DFT results

Formula	Method	Remark	Result
gas-phase reaction [BH2(NH2)]2 → 2 BH2(NH2)	ωB97M(2)//PBE0-D3(BJ)	not checked against measurements	dissociation enthalpy at 298 K 66.4 kJ/mol
gas-phase reaction [MoCl5]2 → 2 MoCl5	CCSD(T)//PBE0-D3(BJ)	not checked against measurements; a ground state's spin is unsure	dissociation enthalpy at 298 K 63.7 kJ/mol
gas-phase reaction [InBr3]2 → 2 InBr3	PBE0-D3(BJ)	-	dissociation enthalpy at 298 K 110.5 kJ/mol; reaction entropy at 298 K and 1 bar 172 J/(mol K)
gas-phase reaction [AlH2(OH)]2 → 2 AlH2(OH)	ωB97M-V//PBE0-D3(BJ)	not checked against measurements	dissociation enthalpy at 298 K 229.7 kJ/mol; Gibbs energy of reaction at 298 K and 1 bar 175 kJ/mol; Gibbs energy of reaction at 500 K and 1 bar 138 kJ/mol; Gibbs energy of reaction at 700 K and 1 bar 102 kJ/mol
the gas-phase reaction [PbF2]2 → 2 PbF2	r2SCAN-D4//PBE0-D3(BJ)	not checked against measurements	dissociation enthalpy at 298 K 177.7 kJ/mol
gas-phase reaction [CaI2]2 → 2 CaI2	ωB97M(2)//PBE0-D3(BJ)	not checked against measurements	dissociation enthalpy at 298 K 194.8 kJ/mol
gas-phase reaction [InMe2(OtBu)]2 → 2 InMe2(OtBu)	r2SCAN-D4//PBE0-D3(BJ)	not checked against measurements	dissociation enthalpy at 298 K 217.0 kJ/mol
gas-phase reaction [ZnCl(OiPr)]2 → 2 ZnCl(OiPr)	r2SCAN-D4//PBE0-D3(BJ)	not checked against measurements	dissociation enthalpy at 298 K 185.5 kJ/mol
gas-phase reaction Mo2O4F4 → 2 MoO2F2	ωB97M-V//PBE0-D3(BJ)	not checked against measurements	dissociation enthalpy at 298 K 34.2 kJ/mol
gas-phase reaction [Cu(OtBu)]2 → 2 Cu(OtBu)	r2SCAN-D4//PBE0-D3(BJ)	not checked against measurements	dissociation enthalpy at 298 K 249.2 kJ/mol
gas-phase reaction Rh2Cl2(PF3)4 → 2 RhCl(PF3)2	r2SCAN-D4//PBE0-D3(BJ)	not checked against measurements	dissociation enthalpy at 298 K 219.0 kJ/mol
gas-phase reaction Cu4I4 → 4 CuI	rev-vdW-DF2//PBE0-D3(BJ)	not checked against measurements	dissociation enthalpy at 298 K 683.8 kJ/mol